Relaxed structures from a DFT study of interstitial O near the interface of orthorhombic HfO2(100) on amorphous SiO2

They can include metastable forms and reference structures, such as a clean host or a free molecule. Learned potentials proposed many of the starting structures, and made any amorphous part.

A periodic cell (Hf100O349Si74, charge -1, net moment 1 μB), relaxed in HSE06:
523
Lattice="11.312 11.2991 0 -11.2096 11.2991 0 0 0 25.829" pbc="T T T"
O -1.612 7.966 0.014
O -0.086 10.213 0.037
O -1.561 19.267 0.005
O -0.051 21.517 0.028
O 2.878 6.008 0.146
O -4.494 12.369 0.138
O -6.32 7.631 0.218
O 4.942 7.638 0.213
O 6.766 12.376 0.162
O 2.928 17.301 0.167
O 0.351 6.766 0.315
O -4.021 8.838 0.262
O 7.242 8.844 0.273
O -1.933 13.2 0.282
O 9.324 13.205 0.298
O 0.393 18.056 0.322
O -8.821 10.912 0.378
O 2.455 10.918 0.386
O -6.338 15.447 0.407
O 4.92 15.433 0.437
Hf -8.818 13.128 0.943
Hf 2.462 13.129 0.95
Hf -2.13 15.409 0.944
Hf -2.188 4.113 0.964
Hf 1.095 4.961 0.967
Hf 1.142 16.25 0.957
Hf -7.713 9.297 1.098
Hf 3.555 9.296 1.091
Hf -0.005 8.566 1.193
Hf 0.049 19.869 1.183
Hf 4.619 5.871 1.284
Hf -4.45 10.68 1.254
Hf 6.808 10.684 1.265
Hf -5.336 14.088 1.34
Hf 4.676 17.165 1.295
Hf -3.065 7.372 1.405
Hf -0.785 11.906 1.43
Hf 10.472 11.904 1.439
Hf 5.932 14.082 1.378
Hf -3.008 18.672 1.401
O -2.502 10.706 1.742
O -0.397 3.692 1.846
O 8.756 10.7 1.759
O -6.989 12.897 1.77
O 4.279 12.888 1.791
O -0.34 14.988 1.837
O -4.702 6.177 1.882
O 1.86 8.429 1.892
O -4.648 17.477 1.858
O 1.909 19.716 1.893
O 0.945 1.085 2.439
O 2.003 3.386 2.421
O -5.939 10.047 2.395
O 5.314 10.037 2.383
O 1 12.385 2.443
O -3.545 14.615 2.404
O 7.728 14.605 2.433
O 2.072 14.686 2.43
O -1.311 19.194 2.543
O -2.404 5.587 2.575
O 3.193 5.563 2.636
O -7.104 7.875 2.641
O -1.374 7.902 2.553
O 4.159 7.868 2.633
O -2.346 16.88 2.556
O -0.268 10.188 2.667
O -4.75 12.311 2.707
O 6.509 12.298 2.746
O 3.28 16.858 2.668
O -0.204 21.482 2.659
O 0.717 6.124 2.935
O 0.786 17.403 2.935
O -3.777 8.636 2.98
O 7.49 8.618 3.004
O -8.234 10.664 2.998
O 3.019 10.673 3.019
O -5.925 15.3 3.009
O 5.353 15.287 3.04
O -1.494 1.6 3.12
O -1.441 12.919 3.101
Hf 0.251 2.835 3.61
Hf 2.425 7.299 3.609
Hf -6.611 11.803 3.591
Hf 4.65 11.781 3.625
Hf 0.321 14.132 3.605
Hf -4.178 16.381 3.62
Hf 2.479 18.587 3.611
Hf -4.221 5.078 3.651
Hf -2.021 9.656 3.708
Hf 9.253 9.656 3.713
Hf 3.406 4.045 3.99
Hf -0.991 6.277 4.016
Hf -5.618 8.548 3.962
Hf 5.638 8.544 3.957
Hf -9.988 10.825 3.968
Hf 1.257 10.837 3.97
Hf -3.295 13.1 4.008
Hf 3.485 15.347 4.024
Hf -0.93 17.571 3.997
Hf 7.965 13.064 4.062
O 5.799 6.485 4.447
O -7.734 13.252 4.423
O -0.947 4.236 4.514
O -5.448 6.493 4.478
O 1.26 8.757 4.504
O -3.198 11.052 4.513
O 3.569 13.261 4.473
O -0.888 15.514 4.508
O 1.306 20.038 4.498
O 8.068 11.009 4.558
O 0.548 1.282 4.995
O -1.729 8.074 5.043
O -6.208 10.313 5.005
O 5.073 10.28 4.983
O 0.56 12.585 5.01
O -3.935 14.849 5.037
O -1.669 19.363 5.031
O 2.739 5.797 5.097
O 7.326 14.839 5.058
O 2.79 17.097 5.112
O 1.667 3.537 5.202
O -2.823 5.802 5.201
O -7.323 8.041 5.236
O 3.916 8.031 5.212
O -0.584 10.338 5.242
O 1.737 14.828 5.21
O -2.757 17.075 5.15
O -0.505 21.642 5.233
O -5.055 12.602 5.296
O 6.259 12.547 5.387
O 0.178 6.517 5.718
O -4.332 8.794 5.672
O -8.787 11.044 5.7
O 2.462 11.067 5.692
O -2.092 13.3 5.742
O 9.238 13.358 5.728
O -6.617 15.499 5.7
O 4.722 15.547 5.721
O 0.212 17.808 5.72
O 6.896 8.721 5.759
Hf 4.54 6.287 6.242
Hf -8.884 13.102 6.25
Hf -2.186 4.074 6.284
Hf 0.067 8.595 6.256
Hf -4.439 10.865 6.262
Hf 2.345 13.096 6.275
Hf -2.129 15.344 6.273
Hf 4.606 17.61 6.268
Hf 0.118 19.901 6.25
Hf 6.88 10.756 6.403
Hf -3.138 18.578 6.536
Hf -3.179 7.4 6.585
Hf -7.618 9.635 6.595
Hf 3.597 9.627 6.558
Hf -0.89 11.926 6.602
Hf 10.442 11.978 6.576
Hf 1.399 16.409 6.648
Hf 1.361 5.116 6.653
Hf 5.891 14.141 6.664
Hf -5.366 14.198 6.657
O -4.825 17.188 6.942
O -4.862 6.215 7.106
O 1.899 8.499 7.132
O 8.778 10.941 7.125
O -0.292 15.21 7.133
O 1.97 19.807 7.108
O -0.354 3.978 7.161
O -2.624 10.782 7.152
O -7.081 13.019 7.158
O 4.149 13.082 7.202
O 5.212 10.318 7.542
O 0.88 1.166 7.58
O -1.402 7.932 7.625
O -5.857 10.199 7.627
O 0.872 12.438 7.58
O -1.441 19.315 7.619
O 3.145 5.65 7.68
O -3.587 14.722 7.716
O 7.663 14.722 7.702
O -2.365 16.902 7.745
O 3.18 16.943 7.672
O -2.515 5.667 7.82
O -6.999 7.942 7.838
O 4.286 7.936 7.808
O -0.273 10.173 7.798
O -0.127 21.495 7.776
O 2.003 3.403 7.911
O -4.704 12.456 7.931
O 2.027 14.686 7.922
O 6.557 12.435 8.011
O 0.769 6.242 8.342
O -3.763 8.527 8.325
O 0.783 17.571 8.314
O -1.487 1.787 8.428
O 7.285 7.557 8.442
O 7.323 9.566 8.37
O -8.164 10.769 8.35
O 3.006 10.789 8.361
O -1.477 13.037 8.412
O -5.975 15.185 8.436
O 5.295 15.257 8.42
Hf 2.537 18.703 8.845
Hf 0.206 2.896 8.933
Hf -4.341 5.201 8.889
Hf 2.513 7.401 8.862
Hf -2.083 9.707 8.859
Hf 9.298 9.816 8.852
Hf 4.745 11.906 8.923
Hf -6.479 11.955 8.923
Hf 0.222 14.177 8.926
Hf -4.298 16.561 8.859
Hf -9.993 10.812 9.142
Hf 1.196 10.784 9.142
Hf -1.088 6.401 9.169
Hf -1.078 17.744 9.15
Hf 3.429 4.04 9.345
Hf 5.689 8.597 9.285
Hf -5.584 8.677 9.269
Hf -3.323 13.246 9.321
Hf 3.47 15.308 9.331
Hf 7.968 13.234 9.351
O 1.204 8.724 9.649
O 1.272 20.046 9.64
O 5.473 6.425 9.668
O -5.583 6.582 9.673
O -0.977 4.346 9.826
O -0.924 15.654 9.806
O -3.028 11.227 9.936
O -7.697 13.252 9.953
O 3.565 13.25 9.984
O 0.677 1.248 10.069
O 8.374 11.299 10.051
O 0.665 12.525 10.096
O -1.703 8.143 10.211
O -6.11 10.445 10.216
O 5.154 10.433 10.216
O 2.768 17.114 10.221
O -1.667 19.508 10.199
O 2.683 5.827 10.261
O -0.612 10.34 10.338
O -0.48 21.688 10.345
O -2.885 5.964 10.374
O -3.952 15.038 10.381
O 7.329 15.014 10.389
O -2.813 17.266 10.37
O -7.39 8.172 10.509
O 3.865 8.176 10.526
O 1.601 3.544 10.618
O -5.052 12.768 10.588
O 6.234 12.755 10.625
O 1.644 14.834 10.602
O -4.289 8.931 10.941
O -0.021 6.548 11.018
O 6.931 8.892 10.985
O 4.687 15.593 11.036
O 0.041 17.874 10.975
O -8.972 10.831 11.098
O 2.24 10.815 11.111
O -2.108 13.516 11.115
O -6.637 15.557 11.092
O -2.154 2.239 11.181
Hf 4.403 6.369 11.448
Hf 0.119 8.638 11.416
Hf 4.494 17.68 11.406
Hf 0.178 19.96 11.41
Hf -2.249 4.281 11.481
Hf -9.04 12.873 11.489
Hf 2.208 12.854 11.489
Hf -2.21 15.573 11.454
Hf -4.551 10.942 11.627
Hf 6.69 10.92 11.647
Hf -1.269 11.724 11.642
Hf 9.934 11.715 11.667
Hf 1.213 5.262 11.847
Hf -3.063 7.545 11.814
Hf 1.263 16.569 11.803
Hf -3.003 18.848 11.816
O -4.903 6.344 12.137
O 6.347 6.349 12.118
Hf 5.946 14.337 12.08
Hf -5.327 14.352 12.086
O 1.806 8.209 12.287
Hf -7.914 9.472 12.272
Hf 3.327 9.47 12.284
O 1.861 19.527 12.277
O -0.449 3.989 12.51
O -0.402 15.293 12.48
O 0.28 1.484 12.57
O 8.403 11.033 12.615
O -2.827 11.063 12.559
O 0.319 12.79 12.591
O 2.98 5.783 12.842
O 3.044 17.097 12.785
O -1.404 8.174 12.86
O -0.307 10.301 12.904
O -7.737 12.331 12.937
O 3.497 12.303 12.943
O -1.335 19.461 12.858
O -0.267 21.6 12.906
O -2.507 5.803 12.967
O -6.098 10.369 13.037
O 5.15 10.361 13.05
O -2.458 17.092 12.951
O -6.663 7.718 13.133
O -5.125 12.568 13.091
O 6.116 12.564 13.113
O 4.597 7.715 13.161
O 1.94 14.575 13.227
O -3.751 15.089 13.195
O 7.499 15.101 13.202
O 1.889 3.271 13.255
Si 0.277 2.859 13.389
Si 0.327 14.183 13.38
Si -5.182 7.211 13.543
Si 6.083 7.201 13.541
O 7.282 8.227 13.54
O -3.997 8.252 13.521
O -6.664 14.717 13.602
O 4.579 14.71 13.556
Si -6.426 11.822 13.742
O 0.844 17.142 13.732
O 0.775 5.841 13.777
Si 4.816 11.814 13.752
Si -0.958 9.274 13.988
Si -0.899 20.563 13.989
Si -3.472 5.149 14.116
O -8.532 9.852 14.148
Si -3.413 16.438 14.108
O 2.716 9.838 14.166
Si 2.249 6.103 14.325
Si 3.204 14.802 14.345
Si 2.321 17.412 14.272
Si 3.158 3.502 14.373
O -4.806 5.998 14.594
O -4.755 17.273 14.579
O -0.281 2.657 14.843
O 0.305 8.723 14.815
O -0.209 14.003 14.843
O 0.374 20.017 14.805
O -2.091 9.604 15.097
O 9.19 9.596 15.109
O 2.929 16.179 15.132
O 2.596 18.721 15.149
Si 1.95 20.21 15.139
O 2.862 4.867 15.178
O 2.52 7.419 15.195
Si 1.879 8.911 15.164
O -6.444 11.977 15.373
O 4.787 11.972 15.381
O 2.883 13.647 15.441
O -2.588 4.985 15.456
O -8.363 13.636 15.461
O -2.531 16.28 15.451
O 0.424 11.607 15.948
O -10.833 11.589 15.967
Si -0.249 1.753 16.176
Si -0.178 13.079 16.162
Si -7.113 13.12 16.337
Si 4.12 13.127 16.332
O -1.782 7.356 16.421
O -1.722 18.645 16.421
O -6.176 14.45 16.514
O 5.061 14.456 16.5
Si -2.084 8.944 16.588
O 9.513 12.847 16.586
O -1.73 12.885 16.565
Si -2.005 20.234 16.599
Si -1.884 5.771 16.692
O -9.43 9.509 16.664
O 1.794 9.525 16.685
Si -1.828 17.062 16.691
O -0.491 5.018 17.035
O -0.432 16.314 17.029
Si 0.558 10.47 17.119
Si 0.648 21.743 17.122
O 0.529 2.625 17.291
O 0.608 13.937 17.283
O -3.74 14.378 17.29
O 7.5 14.38 17.259
O -3.509 9.144 17.39
O 7.784 9.149 17.404
O -0.852 9.676 17.366
O -0.759 20.944 17.374
Si -5.198 14.886 17.72
Si 6.045 14.888 17.702
O -7.528 12.682 17.848
O 3.699 12.696 17.843
Si -2.54 13.472 17.824
Si 8.688 13.471 17.82
Si -0.234 3.806 18.091
O -2.67 5.571 18.073
Si -0.158 15.11 18.09
O -5.142 16.46 18.123
O 6.106 16.459 18.111
O -2.608 16.861 18.076
O -10.315 11.258 18.481
O 0.862 11.312 18.474
O -1.592 3.101 18.662
O -3.153 12.242 18.653
O 8.033 12.275 18.67
O -1.506 14.394 18.672
Si -4.216 8.905 18.856
Si 7.069 8.907 18.865
Si -3.964 5.804 18.967
O -5.665 14.058 19.023
O 5.575 14.061 19.005
Si -3.897 17.104 18.976
O 5.455 9.048 19.151
O -5.826 9.053 19.155
O 0.645 4.302 19.324
O -3.989 7.373 19.259
O 7.301 7.375 19.267
Si -6.965 13.149 19.311
Si 4.277 13.155 19.304
O 0.724 15.618 19.314
O 1.265 6.869 19.656
O 1.312 18.189 19.668
O -3.491 9.926 19.876
O 7.78 9.939 19.887
Si 0.328 10.917 19.945
Si 8.469 11.392 19.944
Si 0.383 22.225 19.936
O 0.563 9.341 20.014
O 10.047 11.269 19.963
Si -2.791 11.372 19.957
O -1.221 11.217 20.094
O -6.499 11.847 20.118
O 4.744 11.849 20.104
O 0.569 20.648 20.088
Si 1.147 5.411 20.349
Si 1.215 16.723 20.349
O -3.824 5.061 20.386
O -8.199 8.717 20.385
O 3.081 8.683 20.382
O -7.924 13.958 20.355
O 3.322 13.963 20.353
O -3.763 16.362 20.397
Si 1.542 8.203 20.533
Si -6.593 8.78 20.58
Si 4.684 8.772 20.573
Si 1.583 19.516 20.558
O 2.616 5.082 20.894
O 2.689 16.399 20.887
O 1.062 11.726 21.114
O -10.245 11.76 21.118
O -3.267 12.19 21.237
O 5.124 15.63 21.199
O -6.144 15.657 21.192
O -6.089 7.433 21.325
O 5.204 7.435 21.323
O 8.064 12.185 21.266
Si 3.556 3.896 21.402
Si 3.605 15.196 21.402
O 0.176 5.506 21.644
O 0.246 16.796 21.647
O -6.217 9.913 21.678
O 5.05 9.914 21.665
Si -6.537 11.482 21.697
Si 4.734 11.484 21.684
Si -4.642 15.919 21.673
Si 6.624 15.913 21.67
O 1.043 7.929 22.053
O 1.125 19.212 22.082
O -4.001 14.561 22.241
O 7.286 14.564 22.236
O -7.968 11.742 22.333
O 3.32 11.751 22.353
Si -3.992 12.968 22.41
Si 7.297 12.971 22.41
Si -9.536 11.968 22.537
Si 1.746 11.953 22.543
O -5.483 12.369 22.538
O 5.805 12.369 22.503
O -4.773 5.77 22.802
Si 0.446 6.612 22.804
O -4.717 17.068 22.813
Si 0.51 17.895 22.815
Si -5.808 7.018 22.869
Si 5.467 7.024 22.87
O 3.355 3.66 22.997
O 3.393 14.963 22.994
O 1.373 2.141 23.135
O 1.429 13.424 23.137
O 4.085 6.699 23.621
O -10.033 10.885 23.644
O 4.133 17.98 23.634
O -0.908 6.748 23.665
O -5.098 8.215 23.723
O 6.179 8.218 23.726
O 1.249 10.873 23.651
O -0.852 18.043 23.66
O 1.619 6.224 23.823
O -3.128 12.703 23.755
O 8.128 12.71 23.775
O 1.67 17.498 23.847
Si 2.499 2.845 24.112
Si 2.55 14.139 24.112
Si 2.824 6.957 24.639
Si 2.875 18.244 24.653
O -7.912 13.029 24.935
O 3.36 13.034 24.939
O 2.659 8.479 25.145
Si -5.396 8.668 25.227
Si 5.873 8.675 25.228
Si -10.122 11.063 25.23
Si 1.154 11.059 25.237
O 2.704 19.767 25.151
Si -1.111 6.423 25.257
Si -3.302 13.215 25.251
Si 7.954 13.223 25.269
Si -1.061 17.722 25.251
O 1.871 3.571 25.476
O -0.622 4.783 25.519
O 1.922 14.865 25.474
O -0.571 16.077 25.503
O -6.064 10.09 25.616
O 5.205 10.098 25.61
O -3.792 14.711 25.605
O 7.463 14.718 25.627
O 0.579 1.227 25.75
O -2.658 5.88 25.804
O 0.642 12.521 25.754
O -2.605 17.18 25.795
